Within transition-state theory on r²SCAN+rVV10, one Xe atom in hydrogenated silicon nitride glass (SiN:H, H atomic fraction 20%) represented by Si₄₄N₆₂H₂₆ (at one cell's bottleneck, in a ring of 8 Si and 8 N atoms, centred 1.27 Å from the nearest atom of the undisturbed glass, closest contact Xe to H 2.46 Å) (remark: not checked against measurements; the glass is a bond-switching model; uncertain by an order of magnitude or more; a real film may be far more permeable) is found to have a log10 of the permeability in mol/(m s Pa) (that cell's, dilute gas, 25 °C) of -104.8, a log10 of the permeability in mol/(m s Pa) (that cell's, dilute gas, 200 °C) of -71.5 and a log10 of the permeability in mol/(m s Pa) (that cell's, dilute gas, 400 °C) of -54.6. Within rev-vdW-DF2, MoN(CO)₃ bound to the (001) face of β-Mo₂N terminated by both molybdenum and nitrogen is found to have a longest C-O bond length within the adsorbate of 1.36 Å and a Mo-N bond length within the adsorbate of 1.96 Å. Within ωB97M-V//r²SCAN+rVV10, the reaction benzotriazole → C6H4N3* + H* (by N-H scission, opening one of the surface's Si-N bonds) on amorphous Si3N4 with 4.3 NH2 and 4.3 NH per nm² (1.16 nm² cell) (remark: not checked against measurements; its edge-sharing tetrahedra may be unusually reactive; one patch of a glass that a learned potential made; the slab has a lower form) is found to have a reaction energy (from the separated reactants to the adsorbed products) of -0.77 eV. B impurity at the Σ5 (310)[001] symmetric tilt grain boundary in face-centered cubic Cu (substituting for Cu 1.1 Å from the boundary plane, one solute atom per 0.81 nm²) was studied in r²SCAN (remark: this method missed its lab check), where its segregation energy from an interstitial site in bulk Cu (negative if bound) equals -0.79 eV. FE-phase HfO₂ (Pca21) with [Al] = 6.25% of cation sites, compensating [V_O] = 1.56% of O sites and the dopants filling consecutive cation c-planes one by one (stress-free, Hf30Al2O63 cell) was studied in PBEsol (remark: not checked against measurements), where its Hill bulk modulus equals 203 GPa and its Hill shear modulus equals 102 GPa. Within rev-vdW-DF2//r²SCAN+rVV10, the reaction Zn* + THF(g) → Zn(THF)* at a top Zn atom (originally bonded to 4 Cl) on δ-ZnCl₂(100) surface (1.82 nm² cell) (remark: not checked against measurements) is found to have a reaction energy of the ligand's uptake of -0.59 eV. The reaction Ru(tmm)(CO)3 → C7H5O3Ru* + H* (by C-H scission; Ru(tmm)(CO)3 = tricarbonyl(trimethylenemethane)ruthenium) at a full inhibitor layer of acetylacetone (enol) (bound by Hacac → C5H7O2* + ½ H2; 2.5 per nm²), less one molecule per cell, on Ru(0001) (clean surface) (1.57 nm² cell) was studied in optB88-vdW//r²SCAN+rVV10 (remark: not checked against measurements), where its reaction energy (from the separated reactants to the adsorbed products) equals -2.28 eV. One Ar atom in BSG dielectric containing four boron atoms per 15 silicon atoms (represented by Si₃₀B₈O₇₂) (at one cell's lowest site, centred 3.39 Å from the nearest atom of the undisturbed glass, closest contact Ar to O 3.41 Å) was studied in PBE0-D3(BJ) on r²SCAN+rVV10 geometries (remark: not checked against measurements; the glass is a bond-switching model), where its solution energy (from the free gas, negative if bound) equals -0.25 eV. A nearest-neighbor Ga_Si–v_Si pair in diamond cubic elemental silicon (charge 0, spin 1/2, about Cs symmetry, nucleus: Si with 3 Si at 2.37 to 2.44 Å, 3.73 Å from the atom with the most spin, mean of 2 alike) was studied in r²SCAN on HSE06 geometries, where its net spin on the atom (in its Voronoi cell) equals 0.046 electrons. Within detailed balance with unit sticking on r²SCAN+rVV10//rev-vdW-DF2, CH₃NCH₂ adsorption on Ni-terminated δ-Ni₂Si(100), axes ordered b < a < c (remark: the same calculation in rev-vdW-DF2 missed its lab check on binding energies) is found to have a log10 of the desorption rate constant in s⁻¹ (200 °C) of -0.2, a log10 of the desorption rate constant in s⁻¹ (300 °C) of 2.6 and a log10 of the desorption rate constant in s⁻¹ (400 °C) of 4.6. the reaction HI* → H* + I* on Si-terminated TiSi(210) (axes b < c < a) was studied in harmonic transition-state theory on r²SCAN+rVV10//rev-vdW-DF2 (remark: the same calculation in rev-vdW-DF2 missed its lab check on barriers; the saddle is mainly another motion than the bond's breaking), where its log10 of the forward rate constant in s⁻¹ (200 °C) equals 11.9, its log10 of the forward rate constant in s⁻¹ (300 °C) equals 12.1, its log10 of the forward rate constant in s⁻¹ (400 °C) equals 12.3, its log10 of the backward rate constant in s⁻¹ (300 °C, per site at unit coverages) equals 2.2 and its log10 of the reaction probability per collision from the gas (300 °C) equals 0.0. A C atom (bonded to 2 C and F, and to 2 Mo of the surface) of intact adsorbed hexafluorobutadiene on bare Mo(110) slab (coverage 0.89 per nm²) was studied in r²SCAN on r²SCAN+rVV10 geometries (remark: at best metastable, as a reacted form is lower), where its Bader charge of C (ground state) equals 0.01 e, its Bader charge of C (with the core hole, counting its charge) equals -0.78 e and its adsorbate's gain of Bader electrons with the core hole (which overstates the charge transfer) equals 0.89. Cr on Mo's site in 3R-MoS2 (R3m) (with the pure elements as reservoirs) was studied in HSE06 (remark: a hybrid suits this metal reservoir poorly; not checked against measurements), where its formation energy with Fermi level in mid gap equals 1.74 eV, its most stable charge with Fermi level in mid gap equals 0.00 e, its formation energy with Fermi level at valence band top (charge 0) equals 1.74 eV, its formation energy with Fermi level at valence band top (charge -1) equals 2.50 eV and its formation energy with Fermi level at valence band top (charge -2) equals 3.79 eV. the addition channel of the gas-phase MoO₂F₂ + BCl₃ reaction leading to MoO(BCl₂O)ClF₂ was studied in transition-state theory with Eckart tunneling on CCSD(T)//ωB97X-D3(BJ) (remark: not checked against measurements; a lower saddle may exist; may be far slower at low pressure; its basis overbinds saddles with such heavy atoms, so the barrier is probably too low), where its log10 of the rate constant in cm³ molecule⁻¹ s⁻¹ (100 °C, high-pressure limit) equals -17.0, its log10 of the rate constant in cm³ molecule⁻¹ s⁻¹ (200 °C, high-pressure limit) equals -16.5, its log10 of the rate constant in cm³ molecule⁻¹ s⁻¹ (300 °C, high-pressure limit) equals -16.1 and its log10 of the rate constant in cm³ molecule⁻¹ s⁻¹ (400 °C, high-pressure limit) equals -15.8. Bis(tert-butylimido)bis(dimethylamido)molybdenum adsorbed on a full inhibitor layer of (dimethylamino)trimethylsilane (bound by SiMe3(NMe2) → SiC5H14N* + ½ H2; 2.0 per nm²) on bare W(110) (1.48 nm² cell) was studied in r²SCAN+rVV10 (remark: not checked against measurements), where its molecular adsorption energy (negative if bound) equals -0.70 eV. Within CCSD(T)//ωB97X-D3(BJ), gaseous TaFCl (name: chlorofluorotantalum) (remark: not checked against measurements; a ground state's spin is unsure) is found to have a vertical ionization energy of 8.29 eV, an adiabatic ionization energy of 7.96 eV, a vertical electron affinity of 1.51 eV, an adiabatic electron affinity of 1.54 eV and an anion vertical detachment energy of 1.59 eV. Bis(ethylcyclopentadienyl)ruthenium adsorbed on a full inhibitor layer of (dimethylamino)trimethylsilane (bound by SiMe3(NMe2) + H* → SiC3H9* + C2H7N; 2.5 per nm²), less one molecule per cell, on low-cristobalite SiO₂(101) carrying 4.9 single (non-geminal) silanols per nm² (1.63 nm² cell) was studied in HSE06-D3(BJ)//r²SCAN+rVV10 (remark: not checked against measurements), where its molecular adsorption energy (negative if bound) equals -0.89 eV. the gas-phase reaction Al(C2H5)2(EtCp) → Al(C2H5)(EtCp) + C2H5 was studied in RPBE//PBE0-D3(BJ) (remark: not checked against measurements), where its reaction enthalpy at 298 K equals 236.6 kJ/mol. Within PBEsol on rescaled r²SCAN geometries, an unsupported nanowire of diameter 1.53 nm with its axis along [110], made of IrAl (Pm3̄m) (58 atoms per repeat, as Al29Ir29, 300 K, current along the wire) (remark: not checked against measurements; functionals differ widely on its moments; its moments gain little, and may vanish with more k-points; the k-mesh may miscount a channel) is found to have a ballistic conductance of 11.4 G₀, a ballistic conductance per cross-sectional area of 0.482 ×10¹⁵ S/m², a ratio to the bulk's ballistic conductance per area of 1.50 and a ratio to the bulk's conductivity (at the same constant relaxation time) of 0.557. H_ad–Fe_W complex, free-standing 2H-phase WS₂ single layer was studied in rev-vdW-DF2, where its most stable charge with Fermi level in mid gap equals 0.00 e. Within r²SCAN+rVV10//rev-vdW-DF2, crystalline GeI₄ (molecular crystal, space group Pa-3, 8 formula units per primitive cell, hypothetical packing copied from the Si analogue) (remark: the same calculation in rev-vdW-DF2 missed its lab check on differences between like compounds) is found to have a static sublimation energy (no vibrations) of 80.9 kJ/mol and a sublimation enthalpy at 298 K of 76.0 kJ/mol. Ir on Au(110) in pseudomorphic registry was studied in PBEsol (remark: the same calculation in r2SCAN+rVV10 missed its lab check on wetting; two layers have merged into one denser, buckled layer), where its energy per atom to add monolayer 3 from the unstrained bulk metal equals 0.56 eV. An O atom (neighbours Zn at 1.90 Å (which has 4 O), Zn at 1.95 Å (4 O), In at 2.20 Å (5 O), In at 2.32 Å (6 O); 2.52 Å from the defect) at an O vacancy holding one H (charge -1; as H on metal; the missing O was bonded to 1 In, 1 Ga and 2 Zn; nearest metals In at 1.4 Å, In at 2.1 Å, In at 2.1 Å, Zn at 3.0 Å and Ga at 3.4 Å) in amorphous oxide with a metal composition of In:Ga:Zn = 4:2:3 was studied in HSE06 on r²SCAN geometries (remark: such values missed their lab check; a learned potential made the glass; metals trap two of the electrons, and in HSE06 such forms are almost never as stable as charge +1), where its quadrupole coupling C_Q of ¹⁷O equals -1.85 MHz and its field-gradient asymmetry η equals 0.22. an intermediate of the gas-phase ligand exchange Cu(acac)2 + AlH(CH3)2 → CuH(acac) + Al(acac)(CH3)2 (doublet, with both the old and the new bonds; acac: acetylacetonate) was studied in r²SCAN-D4//ωB97X-D3(BJ) (remark: not checked against measurements), where its enthalpy at 298 K relative to the separated reactants equals -130.4 kJ/mol. Within r²SCAN+rVV10, a freestanding anatase (I41/amd) TiO₂ (110) slab with 8 cation layers (bare) (remark: not checked against measurements) is found to have an effective coordination number in cation layer 1 (counted from the surface, mean of both faces) of 4.0, an effective coordination number in cation layer 2 (counted from the surface, mean of both faces) of 5.4, an effective coordination number in cation layer 3 (counted from the surface, mean of both faces) of 5.8 and an effective coordination number in cation layer 4 (counted from the surface, mean of both faces) of 5.8. Within ωB97M-V//r²SCAN+rVV10, the reaction Sn(OCH3)* + 3 F* → Sn vacancy + SnF3(OCH3)(g) at a top Sn atom (originally bonded to 6 F) on SnF4(001) (1.65 nm² cell) (remark: not checked against measurements) is found to have a desorption energy of the etch product of 4.47 eV. Within r²SCAN+rVV10, a free-standing (001) film of 6 cation layers cut from monoclinic (P21/c) Hf0.5Zr0.5O2 (Hf and Zr in alternate planes, with 1 × (O replaced by 2 F) on each face per 27 Å² cell) (remark: not checked against measurements) is found to have a mean cation Bader charge in cation layer 1 (counted from the face with the higher vacuum level) of 2.69 e, a mean cation Bader charge in cation layer 2 (counted from the face with the higher vacuum level) of 2.66 e, a mean cation Bader charge in cation layer 3 (counted from the face with the higher vacuum level) of 2.66 e, a mean cation Bader charge in cation layer 4 (counted from the face with the higher vacuum level) of 2.66 e, a mean cation Bader charge in cation layer 5 (counted from the face with the higher vacuum level) of 2.66 e and a mean cation Bader charge in cation layer 6 (counted from the face with the higher vacuum level) of 2.68 e. Within PBE0-D3(BJ)//ωB97X-D3(BJ), dissociative electron capture by gaseous CHI₂ to give CHI + I⁻ (remark: not checked against measurements; a ground state's spin is unsure) is found to have a thermochemical threshold energy at 0 K of -0.22 eV. Within r²SCAN, Ru at the coincidence interface of Cu(111) with Ti(0001) (one solute atom per 0.66 nm², matched at 4:3 surface cells, rotated by 30°, Ti strained by -0.6% and -0.6%) (remark: this method missed its lab check; an idealized interface, with no sites tried inside the Ti; the conductor would break within itself first) is found to have a Rice-Wang change in the work of separation per solute atom (negative if embrittling) (solute on the Ti fracture surface) of 0.14 eV and a change in the work of separation per area (solute on the Ti fracture surface) of 0.03 J/m². the gas-phase reaction AlMe(NMe2)2 → Al(NMe2)2 + Me was studied in a collision-limit estimate on r²SCAN-D4//PBE0-D3(BJ) (remark: not checked against measurements), where its log10 of an upper bound on the high-pressure rate constant in s⁻¹ (200 °C) equals -17.8, its log10 of an upper bound on the high-pressure rate constant in s⁻¹ (300 °C) equals -11.6 and its log10 of an upper bound on the high-pressure rate constant in s⁻¹ (400 °C) equals -7.2. Rh(CH₂CHCHCH₂)(ads) → Rh(CH₂CHCCH₂)(ads) + H(ads) on the Rh(111) surface was studied in harmonic transition-state theory on optB88-vdW//rev-vdW-DF2 (remark: the same calculation in rev-vdW-DF2 missed its lab check on barriers), where its log10 of the forward rate constant in s⁻¹ (200 °C) equals 6.7, its log10 of the forward rate constant in s⁻¹ (300 °C) equals 7.7, its log10 of the forward rate constant in s⁻¹ (400 °C) equals 8.5 and its log10 of the backward rate constant in s⁻¹ (300 °C, per site at unit coverages) equals 6.7. Within DD-PBE0, the N dopant at the O site of amorphous In-Zn-O with cation ratio In:Zn = 5:1 (at an O site originally bonded to Zn at 1.86 Å, Zn at 1.98 Å, In at 2.04 Å) (remark: a learned potential made the glass; not checked against measurements, and a related check on crystals missed; a single hole may be bound too weakly; one site in one model) is found to have a transition level below conduction band (+1/0) of 0.66 eV, a transition level below conduction band (0/-1) of -0.12 eV, a transition level above valence band (+1/0) of 1.88 eV and a transition level above valence band (0/-1) of 2.66 eV.